DFT results

crystal & symmetry & theory & electron band mass [m_e] \\
\hline
YLuO$_{3}$ & R-3c, #167 & SCAN & 0.48 \\